Calculated properties

[r2SCAN+rVV10] bare non-crystalline HfO2, surface O atom (bonded to 4 Hf; 2.2 Å below the surface's top heavy atom) (remark: one small patch, and a learned potential made the glass): shortest bond length O-Hf = 2.16 Å, longest bond length O-Hf = 2.32 Å